DFT results

TlCuSeO5H (space group P21/m, #11)
functional: r2SCAN and HSE06
frequency of the strongest IR mode: 844 cm-1
integrated intensity of the strongest infrared absorption band: 850 km/mol
ΣI_IR: 3991 km/mol
highest longitudinal-optic (LO) polar mode frequency: 3663 cm-1

CuLi3O3 (space group P42/mnm, #136)
functional: DFT (r2SCAN)
frequency of the strongest IR mode: 595 cm-1
integrated intensity of the strongest infrared absorption band: 1014 km/mol
ΣI_IR: 3192 km/mol
highest longitudinal-optic (LO) polar mode frequency: 703 cm-1